Computed values

Formula	Space group	System	Method	EA [eV]
Na2LiN3O6	Imm2	(010) facet, 5.1 Å slab	PBEsol	2.67
sodium hydroxide	-	ultrathin sheet	PBEsol	1.41